| crystal | space group | case | theory | remark | result |
|---|---|---|---|---|---|
| methylated a-SiO2 (SiOCH model) with 2.8 Si-CH3 and 1.4 OH per nm² | - | reaction O-H* + Ru(EtCp)2 → O-Ru(EtCp)* + EtCpH (Ru(EtCp)2 = bis(ethylcyclopentadienyl)ruthenium) at a full inhibitor layer of octylphosphonic acid (bound by OctPO3H2 + OH* → PC8H18O3* + H2O; 0.7 per nm²), lateral cell area 1.45 nm², under 10 Pa of gas | transition-state theory on ωB97M-V//r²SCAN+rVV10 | not checked against measurements; one patch of a glass that a learned potential made; the slab may have a lower form; with estimated vibrations | log10 of the net rate per site in s⁻¹, ignoring competing reactions (150 °C) -23.0; log10 of the net rate per site in s⁻¹, ignoring competing reactions (250 °C) -18.1; log10 of the net rate per site in s⁻¹, ignoring competing reactions (350 °C) -15.2 |
| aqueous conversion of [Pb(C6H4O2)(H2O)2] (distorted seesaw, singlet, ligand bound by 2 phenolic O) to [Pb(C6H4O2)(H2O)] (trigonal pyramidal, singlet, ligand bound by 2 phenolic O) | - | balanced by liquid water; ligand, in any protonation state: catecholate | PBE0-D3(BJ)/SMD//B3LYP-D4 with no outer waters | not checked against measurements | standard Gibbs energy change at 25 °C -6.9 kJ/mol |
| NbAs | I4_1md, tetragonal | unsupported (001) film with a thickness of 1.18 nm, made, asymmetric slab of 8 atomic layers, Nb-terminated top surface with an ordered N adlayer at 8.3 atoms/nm², T = 300 K, transport along the lower-conductance in-plane <100> direction, projected onto atomic spheres | r²SCAN | - | share of the ballistic conductance (layer 6 from the top, As) 2.6 %; share of the ballistic conductance (layer 7 from the top, Nb) 14.8 %; share of the ballistic conductance (layer 8 from the top, As) 11.6 % |
| gaseous AlCl2(NH3) | - | name: amminedichloroaluminium | binary-encounter-Bethe (BEB) theory on Hartree-Fock orbitals with an ωB97M-V threshold | not checked against measurements | electron-impact ionization rate coefficient (Maxwellian electrons, kT = 2 eV) 7.8e-16 m³/s; electron-impact ionization rate coefficient (Maxwellian electrons, kT = 3 eV) 4.4e-15 m³/s; electron-impact ionization rate coefficient (Maxwellian electrons, kT = 5 eV) 2.3e-14 m³/s; electron-impact ionization rate coefficient (Maxwellian electrons, kT = 10 eV) 1e-13 m³/s |
| the aqueous cleavage of the Ta-O bond of TaO(OH)2-OTaO(OH)2 (a cluster model of Ta2O5) by HBr | - | 3 further explicit waters, etchant at 1 mol/L, its parts already together, a path on which the metal first binds the new group | B3LYP-D4/C-PCM | this method missed its lab check; the metal has fewer neighbors than in many solids, so may react far more easily than its film; the metal may hold too few waters; ωB97M-V's barriers on metals are below measured ones; forms with a further bridge, which can be much lower, were left out | Gibbs energy rise at 25 °C (between the two points that set ωB97M-V's barrier) 57.9 kJ/mol |
| wurtzite GaN co-doped with Ca (8.33% of cation sites) and Ti (8.33% of cation sites) | - | zero external stress, random alloy modelled by one Ga40Ca4Ti4N48 SQS | r²SCAN | not checked against measurements | static permittivity perpendicular to c (at fixed strain) 10.76; static permittivity along c (at fixed strain) 13.14 |
| the reaction cyclo[C(CH2CH3)(O)CCHCHCHCH]* → cyclo[C(CH2CH3)(O)CCCHCHCH]* + H* on Mo(321) | - | - | rev-vdW-DF2 | this method missed its lab check | activation barrier from the adsorbed reactant 0.68 eV |
| N2/m-HfO2(-111) adsorption system, fluorinated surface with 18.3 fluorine atoms/nm² | - | associative (non-dissociative) adsorption at 0.76 nm⁻² | ωB97M-V//r²SCAN+rVV10 | not checked against measurements; the surface is metastable, as it has a lower form | adsorption energy (negative if bound) -0.23 eV |
| Ti on Hf's site in a stack of amorphous HfO2 and amorphous SiO2 between TiN(001) electrodes with 1.7 more O per nm² | - | 2.1 Å from the electrode's outer plane at interface 1 (with the amorphous HfO2), at a site bonded to 1 N + 6 O, 8.6×10¹³ per cm² | HSE | one site in one model; includes a wider rearrangement of the stack; only its sign was checked against measurements | shift of the electron barrier (positive if the effective work function rises) -0.05 eV |
| bare TiN(100) surface | - | tetrakis(dimethylamido)molybdenum adsorbed on a full inhibitor layer of bis(dimethylamino)dimethylsilane (bound by SiMe2(NMe2)2 → SiC4H12N* + C2H6N*; 1.1 per nm²), less one molecule per cell,, lateral cell area 1.78 nm², under 10 Pa of gas | transition-state theory on rev-vdW-DF2//r²SCAN+rVV10 | not checked against measurements; with estimated vibrations | log10 of the equilibrium fractional coverage by the intact molecule, ignoring reactions (250 °C) 0.0 |
| a-InGaZnO4 (cooling rate 270 K/ps) | - | Ga atom (bonded to 4 O; 3.15 Å from the defect) at interstitial H (charge -1; as a hydroxyl; nearest metals Zn at 2.4 Å, Zn at 2.5 Å, In at 2.7 Å, In at 2.8 Å and Ga at 3.2 Å) | LAK on r²SCAN geometries | such values missed their lab check; a learned potential made the glass; metals trap two of the electrons, and in HSE06 such forms are almost never as stable as charge +1 | quadrupole coupling C_Q of ⁷¹Ga 15.8 MHz |
| excess Mg atom dissolved in methylated organosilicate (SiCOH), one –CH3 per Si | - | q = +2, EF = Eg/2 above the VBM, average of the lowest-energy sites of all cells | r²SCAN | not checked against measurements; the glass is a bond-switching model | solution energy (against bulk Mg) 0.88 eV; solution energy (against a free Mg atom) -0.83 eV |
| Ru(Me-amd)2 adsorbed on Ru(10-11) | - | Me-amd: N,N'-dimethylacetamidinate | r²SCAN+rVV10//rev-vdW-DF2 | the same calculation in rev-vdW-DF2 missed its lab check | formation energy (against Ru(s), CH4(g), NH3(g) and H2(g)) 5.82 eV |
| monoclinic (P21/c) HfO2 with Al on 12.5% and Ti on 6.25% of cation sites and compensating vacancies on 3.12% of O sites | - | zero external stress, random alloy modelled by one Hf26Al4Ti2O62 SQS | GGA-PBEsol | not checked against measurements; the polar phase is strongly distorted | energy relative to the polar Pca21 phase -72.6 meV per formula unit |
| beta-Si3N4 | - | C(N), N site with 3 Si ligands, mean bond length 1.73 Å, net spin moment 0 μB when the charge is +1 and 1 μB when it is 0 | DD-r²SCAN | one vibration describes it poorly; such barriers missed their lab check, and real ones can be far lower | classical capture barrier from the configuration-coordinate curves (hole capture at charge 0) 0.03 eV |
| interstitially incorporated Cu in amorphous Zr2Al2O7 | - | q = +1 e, averaged over the simulation cells | HSE06 on r²SCAN geometries | not checked against measurements; a learned potential made the glass | barrier to migrate 10 Å from its lowest site 1.39 eV |
| interstitial O2 in a-InGaZnO with In:Ga:Zn = 2:1:2 | - | void-adjacent sites (mean), Fermi energy at the CB minimum, w.r.t. O2 gas | DD-PBE0 | a learned potential made the glass; not checked against measurements, and a related check on crystals missed; without dispersion | formation energy (charge 0) 1.19 eV; formation energy (charge -1) 0.22 eV; formation energy (charge -2) -0.39 eV |
| the gas-phase ion-pair formation e⁻ + AuCl(CNMe) → Au(CNMe)⁺ + Cl⁻ + e⁻ | - | CNMe: methyl isocyanide | ωB97M-V//ωB97X-D3(BJ) | not checked against measurements | thermochemical threshold energy at 0 K 7.39 eV |
| La/Al co-doped SrTiO3 perovskite (1 La replacing Sr and 1 Al replacing Ti per 4 f.u.) | - | most stable candidate in the search, +2% biaxially strained (110) layer with P1 symmetry | r²SCAN+rVV10 | not checked against measurements; for one orientation of the dopants | mean bond length of Sr 2.733 Å; shortest bond of Sr 2.602 Å; effective coordination number of Sr 11.2; largest displacement of Sr from its ideal site 0.08 Å; mean bond length of La 2.683 Å; shortest bond of La 2.578 Å |
| reactant complex of the gas-phase abstraction Rh(Me-amd)(CO)2 + H → Rh(CH3NC(CH3)NCH2)(CO)2 + H2 | - | doublet; Me-amd: N,N'-dimethylacetamidinate | PBE0-D3(BJ)//ωB97X-D3(BJ) | not checked against measurements | enthalpy at 298 K relative to the separated reactants -107.3 kJ/mol |
| pair of bare Ru(0001) and, as its reference, amorphous SiO2 with 4.1 OH/nm² | - | initial uptake of (benzene)(1,3-cyclohexadiene)ruthenium after the inhibitor acetylacetone (enol) (100 Pa; a layer with a one-molecule gap in each cell wherever it stays), precursor pressure of 10 Pa | transition-state theory on rev-vdW-DF2//r²SCAN+rVV10 (no better than guessing on published processes) | this method missed its lab check on sticking probabilities; first steps on ideal surfaces, not a film's selectivity; one patch of a glass that a learned potential made; the limits are for a further step that takes 1 s or no time; the slab has a lower form; this approach missed its lab check on selectivity; uptake on Ru(0001) is rough; uptake on SiO2 may be too low | lower limit of log10 of the uptake rate on Ru(0001) over that on SiO2 (150 °C) -1.7; lower limit of log10 of the uptake rate on Ru(0001) over that on SiO2 (250 °C) -3.2; lower limit of log10 of the uptake rate on Ru(0001) over that on SiO2 (350 °C) -2.6; upper limit of log10 of the uptake rate on Ru(0001) over that on SiO2 (150 °C) 6.0; upper limit of log10 of the uptake rate on Ru(0001) over that on SiO2 (250 °C) 8.6; upper limit of log10 of the uptake rate on Ru(0001) over that on SiO2 (350 °C) 10.3 |
| amorphous 4:1:1 indium-gallium-zinc oxide | - | O atom (bonded to 2 In, 1 Ga and 1 Zn; 2.74 Å from the defect) at an O vacancy holding two H (charge +2; as one H on metal and a hydroxyl; the missing O was bonded to 3 In and 1 Ga; nearest metals In at 2.2 Å, In at 2.2 Å, In at 2.3 Å, Ga at 2.4 Å and In at 3.1 Å) | r²SCAN | such values missed their lab check; a learned potential made the glass | quadrupole coupling C_Q of ¹⁷O -2.89 MHz; field-gradient asymmetry η 0.34 |
| reaction Zn(iPr-amd)(C2H5)* → Zn(C2H5)* + iPr-amd* on Cu(111) | - | iPr-amd: N,N'-diisopropylacetamidinate | harmonic transition-state theory on r²SCAN+rVV10//rev-vdW-DF2 | the same calculation in rev-vdW-DF2 missed its lab check on barriers | log10 of the forward rate constant in s⁻¹ (200 °C) 12.1; log10 of the forward rate constant in s⁻¹ (300 °C) 12.2; log10 of the forward rate constant in s⁻¹ (400 °C) 12.2; log10 of the backward rate constant in s⁻¹ (300 °C, per site at unit coverages) 9.8; log10 of the reaction probability per collision from the gas (300 °C) 0.0 |
| gaseous NbI3 | - | name: niobium triiodide | PBE0-D3(BJ)//ωB97X-D3(BJ) | not checked against measurements | vertical ionization energy 7.48 eV; adiabatic ionization energy 7.44 eV; adiabatic electron affinity 2.54 eV |
| ligand exchange reaction [In(H2O)6]³⁺ + HS⁻ → [In(HS)(H2O)5]²⁺ + H2O in water | - | ligand, in any protonation state: sulfide | ωB97M-V/SMD//B3LYP-D4 with 12 explicit outer waters plus a DLPNO-CCSD(T) correction found without them | the same calculation in ωB97M-V/SMD missed its lab check; the method's mean absolute error on like measurements is 2.3 log units | log10 of the binding constant at 25 °C 11.0 |
| monoclinic (P21/c) ZrO2 with Se on 1.56% of the anion sites | - | Zr32O63Se supercell, cell shape and volume relaxed to zero stress | r²SCAN+rVV10 | - | mean Born effective charge of Zr 5.32 e; mean Born effective charge of O -2.67 e; mean Born effective charge of Se -1.80 e |
| a-Si2N2O | - | one Ne atom | r²SCAN on r²SCAN+rVV10 geometries | not checked against measurements; a learned potential made the glass | barrier to permeation (highest point of the easiest path through the glass, relative to the free gas, median over 5 cells) 1.88 eV; barrier to diffusion (highest point of the easiest path through the glass, relative to the lowest site, median over 5 cells) 1.79 eV |
| gas-phase reaction MoO2Br2 + SiH3OH → MoO(OSiH3)(OH)Br2 | - | second reactant: a molecular model of a lone silanol, in its smallest model; surface modeled: silica | ωB97X-D3(BJ) | - | Hirshfeld charge on the Mo in the product 0.89 e |
| free pair of neutral oxygen and barium atoms | - | pair energy minus the sum of the isolated-atom energies, lowest state found | scalar-relativistic LDA | not checked against measurements | interaction energy (1.1 Å apart) 34.07 eV; interaction energy (1.2 Å apart) 16.86 eV; interaction energy (1.3 Å apart) 6.615 eV; interaction energy (1.4 Å apart) 0.529 eV; interaction energy (1.5 Å apart) -3.096 eV; interaction energy (1.6 Å apart) -5.243 eV |
| threefold-coordinated Si atom (O_3≡Si•) near the interface of SiO2 on Si(001) (model 2) | - | 2.6 Å into the amorphous SiO2 from interface 1, total charge 0, reaction: Si• + NH3 → Si-NH2 + H | r²SCAN + harmonic transition-state theory | one path at one site in one model; the released atom ends up bonded, not free; an end point may not be fully relaxed; a higher saddle may be missing; more than one step, with one saddle converged; only H's modes are counted, with one too many at the saddle; no tunnelling; not checked against measurements | kinetic isotope effect on the forward rate, hydrogen over deuterium (at 125 °C) 0.9; kinetic isotope effect on the forward rate, hydrogen over deuterium (at 400 °C) 1.0 |
| amorphous 10:1:1 indium-gallium-zinc oxide | - | O atom (neighbours Zn at 2.00 Å (which has 4 O), In at 2.09 Å (4 O), In at 2.15 Å (4 O), In at 2.64 Å (6 O); 2.75 Å from the defect) at an O vacancy (charge +1; the missing O was bonded to 4 In; nearest metals In at 2.2 Å, In at 2.3 Å, In at 2.4 Å and In at 2.7 Å) | HSE06 on r²SCAN geometries | not checked against measurements; a learned potential made the glass; it may ionize in a larger cell; this form is never the stable one in HSE06 | isotropic ¹⁷O hyperfine coupling -73.6 MHz; principal ¹⁷O hyperfine value (smallest in size) -64.4 MHz; principal ¹⁷O hyperfine value (middle in size) -65.7 MHz; principal ¹⁷O hyperfine value (largest in size) -90.7 MHz |
| 8-layer stack of H-MoTe2 in AbA BcB CaC AbA BcB CaC AbA BcB stacking | - | stacking written from the bottom layer up, anion sites capitalized | LDA | not checked against measurements | spacing between the facing atomic planes of layers 1 and 2 (from the bottom) 3.332 Å; spacing between the facing atomic planes of layers 2 and 3 (from the bottom) 3.336 Å; spacing between the facing atomic planes of layers 3 and 4 (from the bottom) 3.335 Å; spacing between the facing atomic planes of layers 4 and 5 (from the bottom) 3.335 Å; spacing between the facing atomic planes of layers 5 and 6 (from the bottom) 3.335 Å; spacing between the facing atomic planes of layers 6 and 7 (from the bottom) 3.336 Å |